Calculated properties

r²SCAN gives Ti3Ir3Al2 in No. 123 a bulk modulus of 183 GPa.

As measured, As2Se3 (P21/c) has a band gap of 2.1 eV (crystalline). DD-r2SCANH with spin-orbit coupling predicts that monoclinic As2Se3 in No. 14 has a calculated band gap of 2.1 eV.

r²SCAN gives interstitial F in Hf2Ti3N4 in P-3m1 a binding energy of one added F atom of 3.42 eV, a volume that one added F atom takes up of 6.9 Å³ and a change of the cell's net moment with one F atom added of 0.00 μB.

r²SCAN gives the (1 1 -1) Y16PdAl15O48 surface in No. 2 a surface energy of 1.6 J/m².

r²SCAN predicts that the (001) surface of LaBiTe in P4/nmm (remark: on (001), O next to La, H to Te) has a barrier to splitting gaseous H2O in r2SCAN of 0.61 eV, a barrier to splitting adsorbed H2O in r2SCAN of 1.40 eV, a transition-state energy for splitting H2O in r2SCAN of 0.614 eV and an energy of H2O's fragments side by side in r2SCAN of 0.39 eV.

the study of a defect (r2SCAN, along one configuration coordinate) gives Ru on Nb's site in Li4TaNb3O12 in R3 a width of the defect's emission band at half its height, at 300 K of 0.62 eV and a defect's Huang-Rhys factor of 9.0.

the study of a defect (r2SCAN+rVV10, along one configuration coordinate) predicts that Ni on Al's site in In3AlAs4 in P-43m has a width of the defect's emission band at half its height, at 300 K of 0.21 eV and a defect's Huang-Rhys factor of 7.4.

r²SCAN gives ThPd2Ge2 in No. 139 a formation energy of -0.8 eV per atom.

r2SCAN+rVV10 predicts that a neutral Bi monovacancy (VBi) in Ca3Au2Bi2 in No. 71 (at the Bi-rich extreme) has a formation energy of 0.8 eV.

r²SCAN gives FeIr4 in No. 87 a largest atomic moment of 3.19 μB, a magnetisation of 0.00 T, a size of the spin polarisation at Fermi level of 0.00 % and a lead of parallel spins over the best other order of -24 meV per magnetic atom.

r²SCAN gives Y2SiS in No. 63 a bulk modulus of 93 GPa.

r2SCAN+rVV10 predicts that La4Sn3 in No. 220 has a magnetic moment of 0.0 μB per atom.

r2SCAN+rVV10 predicts that VMoSe2S2 in P-6m2 has a formation energy of -0.9 eV per atom.

r2SCAN+rVV10 predicts that the (1 1 0) HgCd3Se4 surface in No. 215 has a semilocal electron affinity of 5.23 eV and a semilocal ionisation energy of 5.84 eV.

r²SCAN gives Cu10Hg3Zn2Ge5S20 in No. 5 a calculated band gap of 0.5 eV.

r2SCAN+U gives spinel CoCr2O4 in Fd-3m a shear modulus of 83 GPa and a Young's modulus of 217 GPa.

HSE predicts that orthorhombic CaTiO3 in Pnma has a least vertical distance from the electrons' band to the next, near its edge, in HSE06, up to 5 eV of 0.03 eV.

r2SCAN+U predicts that LiNiNbO4 in No. 95 has a density of 4.78 g/cm³ and an energy above competing phases of 44 meV/atom.

r²SCAN predicts that the (10-11) BaCu2GeS4 surface in No. 152 (remark: may be polar) has a surface energy of 0.6 J/m².

r2SCAN+rVV10 predicts that the (0 0 1) Ba2WO3F4 surface in No. 9 has a surface energy of 0.6 J/m².

r²SCAN gives the (0 4 1) Mg2Pt5Ge surface in No. 55 a surface energy of 1.5 J/m².

r²SCAN gives double perovskite Ba2ScTaO6 in No. 225 a shear modulus of 103 GPa and a Young's modulus of 255 GPa.

RPBE gives the (1 1 6) ScInSn surface in No. 141 an adsorption energy of O by RPBE of -1.55 eV, an adsorption energy of CO by RPBE of -0.86 eV and an adsorption energy of O less that of CO by RPBE of -0.68 eV.

r²SCAN gives NbPd6Ag in Cmmm a bulk modulus of 185 GPa.

HSE06+D3 gives HgSb4Te7 in P-3m1 a volume of 30 Å³ per atom.

r2SCAN+rVV10 predicts that AgCuAl2Te4 in No. 82 has a density of 5.34 g/cm³, an energy above competing phases of 6 meV/atom and a cohesive energy of 3.48 eV/atom.

r²SCAN predicts that a neutral Ca monovacancy (VCa) in Ca6Pt5 in No. 71 (at the Ca-rich extreme) has a formation energy of 2.4 eV.

r²SCAN predicts that Hg7Cd4 in P-6m2 (remark: with most of the surface rearranged) has an elongation of the equilibrium shape of 1, a flatness of the equilibrium shape of 1, a mean surface energy of the equilibrium shape of 0.33 J/m², a formation energy of a 5 nm particle of 0.079 eV per atom and a sphericity of the equilibrium shape of 0.95.

r²SCAN predicts that BaMg2Ag9 in No. 141 has a formation energy of -0.1 eV per atom.

r2SCANh predicts that Ag3BiTe4 in No. 2 has a formation energy of -0.1 eV per atom.

r²SCAN gives the (0 0 1) scheelite-type BaMoO4 surface in No. 88 a semilocal electron affinity of 2.77 eV and a semilocal ionisation energy of 7.28 eV.

PET-MAD, by classical dynamics gives Nb5Si3 in No. 140 (element: Si, temperature: 1700, vacancies: 2) (remark: an upper limit) a log10 of Si's tracer diffusion coefficient (or its upper limit) at 1700 K with 2% of its sites empty, in dynamics under a universal potential of -8.65 cm²/s.